When YPt8Ag3 [R3m] is calculated with r2SCAN meta-GGA, the ΔE_f is -0.40 eV/atom.